First-principles data

When gaseous SiMe3(CH2Ph) (name: (benzyl)trimethylsilane) is calculated with ωB97X-D3(BJ), the zero-point energy is 6.304 eV.
We ran RPBE on rescaled r²SCAN geometries (VASP) on substitutional Ti solute on the Al site at a coherent (111) twin boundary in Al (No. 225) (remark: not checked against measurements; the reference site may not be converged) and found that its segregation energy at the site closest to the fault plane (negative = bound) is -0.008 eV.
When the fcc Ir(111) / L10 TiAl(101) junction (stack given from the bottom up, 4/2 in-plane cell matching, maximum strain 2.5%, parallel close-packed rows) is calculated with r²SCAN + Landauer transport (remark: this method missed its lab check on sharp joins of pure metals; an idealized interface; its magnetic state is unsure), the spin-resolved specific resistance (spin up) is 2.51 fΩ m² and the AR_↓ is 2.76 fΩ m².
When the aqueous reaction H3PO4 + H9N3O2Si3 (SMILES O[Si]1(O)N[SiH2]N[SiH2]N1) → Si(OH)2(OP(O)(OH)2)(NHSiH2NHSiH2NH2) (undissociated molecules at 1 mol/L in pure water, no explicit solvent) is calculated with PBE0-D3(BJ)/SMD//B3LYP-D4 (remark: checked against only a few measurements), the ΔG of reaction (25 °C) is -63.9 kJ/mol.
We ran PBEsol on r²SCAN geometries on Li migration by the interstitial mechanism in Ta2N (P-31m) (remark: not checked against measurements) and found that its migration barrier within the (001) plane is 1.60 eV, its migration barrier in all three dimensions is 1.81 eV and its transition-state solution energy of Li, highest saddle, vs. elemental bulk Li is 5.68 eV.
We ran r²SCAN with HSE06 band edges + a hydrogenic model with r²SCAN's band mass on Hf on the Zn site in inverse spinel Zn2SnO4 (No. 91) (Wyckoff 4a site with 6 O neighbours, mean distance 2.13 Å, under the most favourable growth conditions, Δμ_Hf = -5.8 eV and Δμ_Zn = -0.48 eV relative to the elemental phases) (remark: not checked against measurements) and found that its defect formation energy at the valence band maximum (q = +1) is -1.27 eV and its defect formation energy at the valence band maximum (q = 0) is 1.98 eV.
We ran r²SCAN ΔSCF on an In atom (neighbours O at 2.06, 2.26, 2.30, 2.37 and 2.40 Å; H at 1.73 Å; nearest metal Ga at 2.94 Å; 1.73 Å from the defect) at an O vacancy holding one H (charge +1; as H on metal; the missing O was bonded to 4 In; nearest metals In at 2.1 Å, In at 2.2 Å, In at 2.3 Å, In at 3.0 Å and Ga at 3.3 Å) in amorphous ternary oxide containing indium and gallium in a mole ratio of 3 to 1 (remark: not checked against measurements; a learned potential made the glass; without the cell's charged background, about 0.2 eV higher per unit of positive charge) and found that its In 3d core-level binding energy shift relative to the In average in the defect-free film is 0.40 eV.
When an In atom (with a share of the trapped electrons; neighbours O at 2.08, 2.19, 2.20 and 2.34 Å; nearest metal In at 2.81 Å; 2.25 Å from the defect) at an O vacancy (charge 0; the missing O was bonded to 4 In; nearest metals In at 2.2 Å, In at 2.2 Å, In at 2.4 Å, In at 2.4 Å and In at 3.1 Å) in amorphous In-Ga-Zn oxide (In:Ga:Zn = 4:2:3) is calculated with r²SCAN ΔSCF (remark: not checked against measurements; a learned potential made the glass), the In 3d core-level binding energy shift relative to the In average in the defect-free film is 0.09 eV.
When AlCl(ads) on W(110) (lateral cell area: 1.14 nm²) is calculated with rev-vdW-DF2 (remark: not checked against measurements; lies above a mixture of thinner and denser layers in rev-vdW-DF2), the ΔE_ads per adsorbate (mean, 3.5 nm^-2, negative = exothermic) is -2.99 eV, the ΔE_ads per adsorbate (mean, 5.3 nm^-2, negative = exothermic) is -3.03 eV and the ΔE_ads per adsorbate (mean, 11.4 nm^-2, negative = exothermic) is -2.74 eV.
We ran r²SCAN with HSE06 band edges on Mn on Zr's site in ZrO2 (P42/nmc) (with the pure elements as reservoirs) (remark: not checked against measurements) and found that its formation energy ΔEf with the Fermi level at the center of the bandgap is 6.12 eV and its most stable charge state with the Fermi level at midgap is -1 e.
When the arsenic–tellurium neutral-atom pair in isolation (most stable electronic state found) is calculated with scalar-relativistic r²SCAN, the E_HOMO at R = 1.4 Å is -3.02 eV, the E_HOMO at R = 1.5 Å is -3.17 eV, the E_HOMO at R = 1.6 Å is -3.33 eV, the E_HOMO at R = 1.8 Å is -3.71 eV, the E_HOMO at R = 2 Å is -4.12 eV and the E_HOMO at R = 2.2 Å is -4.51 eV.
When an In atom (bonded to 5 O at 2.07 to 2.26 Å) in amorphous In-Ga-Zn-O (In:Ga:Zn = 4:1:1) (defect-free quenched configuration #4) is calculated with HSE06 on r²SCAN geometries (remark: such values missed their lab check, which had only other elements; a learned potential made the glass), the ¹¹⁵In NQCC (C_Q) is -204 MHz.
We ran r²SCAN on Pt diffusing interstitially in monoclinic Ga2O3 (path: the lowest for long-range travel along one line, charge +2) (remark: a rival form or path lies close; not checked against measurements) and found that its migration energy Em at ΔV/V0 = -1.5% (hydrostatic) is 1.179 eV, its migration energy Em at ΔV/V0 = +1.5% (hydrostatic) is 1.169 eV, its Em at -2% biaxial (001) in-plane strain is 1.272 eV, its Em at +2% biaxial (001) in-plane strain is 1.124 eV, its Em under [100] uniaxial stress at -1% strain is 1.133 eV and its Em under [100] uniaxial stress at +1% strain is 1.215 eV.
We ran r²SCAN on a near-interface Ge dangling bond with three Ge back-bonds at GeO2/Ge(001) (0.9 Å into the Ge from interface 1, total charge 0, reaction: Ge• + H2 → Ge-H + H) (remark: one path at one site in one model; the end is hardly a minimum; not checked against measurements) and found that its relative energy of the final state (zero: separated neutral dangling bond and H2 gas molecule) is 1.55 eV.
When a Zn atom (bonded to 5 O; 3.82 Å from the defect) at interstitial H (charge +1; as a hydroxyl; nearest metals Zn at 2.3 Å, Zn at 2.4 Å, Zn at 2.4 Å, Zn at 2.5 Å and Zn at 2.9 Å) in amorphous ternary oxide containing indium and zinc in a mole ratio of 1 to 5 is calculated with r²SCAN (remark: not checked against measurements; a learned potential made the glass; includes a lasting rearrangement of the glass; without the cell's charged background, about 0.2 eV higher per unit of positive charge; with the core hole its sign may differ), the initial-state contribution to the Zn 1s binding energy shift from the average over Zn atoms in the defect-free film is -0.46 eV and the Zn 1s BE shift (initial state only, same atom, defective minus pristine) is -0.17 eV.
When the reaction HfCp(OMe)3 → Hf(C5H5)(OMe)2* + OMe* (HfCp(OMe)3 = (cyclopentadienyl)trimethoxohafnium) on clean molybdenum (110) surface (1.12 nm² slab cell, gas phase at 10 Pa) is calculated with transition-state theory on rev-vdW-DF2//r²SCAN+rVV10 (remark: this method missed its lab check on sticking probabilities; the product can fall back, so it assumes a further step that takes 1 s; with estimated vibrations), the lg(r_net / s⁻¹) per site, competing pathways excluded, T = 150 °C is 3.5, the lg(r_net / s⁻¹) per site, competing pathways excluded, T = 250 °C is 2.7, the lg(r_net / s⁻¹) per site, competing pathways excluded, T = 350 °C is 2.2 and the lg(r_net / s⁻¹) per site, competing pathways excluded, T = 450 °C is 1.7.
We ran r²SCAN+rVV10 on rev-vdW-DF2 geometries on an ordered monolayer of the carboxylic acid C13H26O2 (R-COOH → RCOO* + ½ H2, R = dodecyl) on bare Ag(111) substrate (3.97 molecules per square nanometre, with 2 in the computational cell) (remark: this kind of calculation missed its lab check; such changes were mostly too negative) and found that its work function shift relative to the uncoated surface is -0.35 eV.
When silicon occupying an interior nitrogen site in suspended monolayer WSi2N4 is calculated with dielectric-dependent range-separated hybrid r²SCAN, the stable charge state at midgap Fermi level is -1 e, the largest stable q (signed) is 0.00 e and the lowest thermodynamically stable charge state is -1 e.
When a Ga interstitial in InGaZnO4 (No. 10) (cation-ordered structure, total magnetic moment 1 μB for q = +2 and 0 μB for q = +1, metastable configuration at q = +2) is calculated with DD-r²SCAN (remark: one charge is never the lowest (negative U); the same atoms are lower as another defect; from an extrapolated curve; such barriers missed their lab check, and real ones can be far lower), the classical electron trapping barrier from configuration-coordinate potential energy curves, defect charge +2 before capture is 0.01 eV.
When an N atom (in C6H18N3Sn; bonded to 2 C and Sn; accepting an H bond from N; one of 3 alike) of the adsorbed product of the step N-H* + Sn(NMe2)4 → N-Sn(NMe2)3* + HNMe2 on (0001) surface of β-Si3N4 with NH2 and NH coverages of 6.0 and 6.0 nm⁻² (coverage = 0.67/nm2) is calculated with PBEsol ΔSCF on r²SCAN+rVV10 geometries (remark: not checked against measurements; the product may have lower forms), the N 1s core-level shift (CLS) referenced to N with 2 C and one Sn as bonded neighbors in the isolated Sn(NMe2)4 molecule is -1.01 eV.
When the process SiHFI(g) + e⁻ → SiHI(g) + F⁺(g) + 2e⁻ is calculated with PBE0-D3(BJ)//ωB97X-D3(BJ) (remark: not checked against measurements), the 0 K thermochemical limit for the reaction is 22.48 eV.
When adsorbed F atom on CO-precovered Ir(211), CO precoverage 7.3 × 10¹⁴ cm⁻² (lateral cell area: 1.09 nm²) is calculated with optB88-vdW//rev-vdW-DF2 (remark: the same calculation in rev-vdW-DF2 missed its lab check on clean surfaces; the layer rearranges into a lower form than its reference), the adsorption energy E_ads (negative = bound) is -3.82 eV and the weakening of adsorption relative to the clean surface (positive if weaker) is 0.40 eV.
We ran harmonic transition-state theory on RPBE//rev-vdW-DF2 on the reaction cyclo[CH2CH2CH2CH2CH2]* → cyclo[CH2CH2CH2CH2CH]* + H* on N-terminated ε-TaN(10-11) and found that its log10 of the forward rate constant in s⁻¹ at 200 °C is 7.3, its log10 of the forward rate constant in s⁻¹ at 300 °C is 8.2, its log10 of the forward rate constant in s⁻¹ at 400 °C is 8.7, its lg(k_rev/s⁻¹) at 300 °C, site-normalised, unit coverages is 3.7 and its log10 γ at 300 °C, γ = reaction probability per gas-surface collision is -9.1.
We ran ωB97M-V//ωB97X-D3(BJ) on the gas-phase dissociative ionization e⁻ + Si(NMe2)3(NEtMe) → Si(NMe2)3 + NEtMe⁺ (rearranged) + 2 e⁻ (remark: not checked against measurements) and found that its 0 K thermochemical limit for the reaction is 9.51 eV.
When adsorbed H atom on C2H5-precovered Ru(0001), C2H5 precoverage 5.9 × 10¹⁴ cm⁻² (lateral cell area: 1.02 nm²) is calculated with RPBE//rev-vdW-DF2 (remark: the same calculation in rev-vdW-DF2 missed its lab check on clean surfaces), the H2(g)-referenced formation energy is -0.46 eV and the weakening of adsorption relative to the clean surface (positive if weaker) is 0.01 eV.
We ran r²SCAN on N on the O site in baddeleyite-type HfO2 (most stable configuration of each charge state) (remark: the supercell may bias an open shell's anisotropy; not checked against measurements) and found that its minimum principal component of the elastic dipole tensor, charge state +2, Fermi level at the valence band maximum (positive for expansion) is 0.0 eV, its median eigenvalue of Pij for q = +2 and EF = Ev (positive = lattice expansion) is 4.9 eV and its P1 in the +2 charge state for EF = Ev (elastic dipole principal values ordered P1 ≥ P2 ≥ P3, positive for dilatation of the crystal) is 9.7 eV.
We ran ωB97M-V/C-PCM//B3LYP-D4 with no outer waters on the aqueous equilibrium [Co(NH3)4(H2O)2]³⁺ + NH3 ⇌ [Co(NH3)5(H2O)]³⁺ + H2O (remark: the same calculation in ωB97M-V/SMD missed its lab check) and found that its log10 of the stability constant at 25 °C is 9.3.
When the recoil ejection of SiF from the surface of HF-modified Si(100) (0.8 HF nm⁻² added to the bare p(2×2) buckled-dimer surface) (T = 0 K, supercell area 1.18 nm², one trajectory following a 8.317 eV outward normal recoil of the whole SiF species, with its Si atom 1.49 Å deeper than the topmost atom and 3 Si–Si bonds to the surface) is calculated with r²SCAN molecular dynamics, the out-of-plane translational kinetic energy of the SiF group at time 8.8 fs is 7.40 eV, the out-of-plane translational kinetic energy of the SiF group at time 19.3 fs is 5.26 eV, the out-of-plane translational kinetic energy of the SiF group at time 31.3 fs is 3.43 eV, the out-of-plane translational kinetic energy of the SiF group at time 44.8 fs is 2.66 eV, the out-of-plane translational kinetic energy of the SiF group at time 61.3 fs is 2.02 eV and the out-of-plane translational kinetic energy of the SiF group at time 80.8 fs is 1.41 eV.
When the bound F–vacancy pair, with the vacancy on the Al site, in OsAl (No. 221) (F with 2 Al neighbors, one Os vacates its site to form the antisite Os_Al) is calculated with r²SCAN+rVV10 on rescaled r²SCAN geometries (remark: not checked against measurements; the lone vacancy reconstructs, with one Os atom moved from its own site to a site of Al), the binding energy of interstitial fluorine to the vacancy excluding ZPE (positive for attraction) is 3.36 eV and the energy released when the vacancy captures an interstitial F atom (positive if exothermic, with r²SCAN zero-point correction) is 3.38 eV.
When interstitial O in non-crystalline In-Ga oxide of metal ratio In:Ga = 2:1 (at a site where it rests at charge 0 as a peroxide ion, with O bonded to In at 2.18 Å, In at 2.23 Å, In at 2.26 Å, and O bonded to In at 2.17 Å, In at 2.43 Å, In at 2.56 Å, Fermi level at the conduction band minimum, against ½O2) is calculated with DD-PBE0 (remark: a learned potential made the glass; not checked against measurements, and a related check on crystals missed; a single hole may be bound too weakly; one site in one model), the E^f (q = -1) is 0.50 eV.
When gaseous CoMe(CO) (name: carbonyl(methyl)cobalt) is calculated with ωB97M-V//ωB97X-D3(BJ) (remark: not checked against measurements; the double hybrid and the other functionals disagree; spin-contaminated), the EA (adiabatic) is 1.04 eV and the anion VDE is 1.25 eV.
We ran r²SCAN+rVV10 on the reaction SiH4(g) → SiH3* + H* (dissociative adsorption; SiH3 goes to the Ge atom and H to the Sn atom) at the two atoms of one dimer (bare Ge and bare Sn) on otherwise H-covered Ge(001) with a (2×1) reconstruction (lateral cell area of 2.56 nm²) (remark: not checked against measurements) and found that its adsorption energy before reaction (negative if bound) is -0.30 eV and its reaction energy relative to the separated reactants is -1.33 eV.